Calculations on a Ta_Al center in 2H-aluminum nitride (q = +1, 1 unpaired spin) with DFT-HSE06 (remark: from a small supercell, whose images affect the defect strongly; the force constants are rough) yield an on-site force constant of Ta along the softest direction of 21.1 eV/Å², an intermediate principal on-site spring constant k_mid of tantalum of 23.7 eV/Å² and a largest eigenvalue of the on-site force-constant matrix of Ta of 32.3 eV/Å².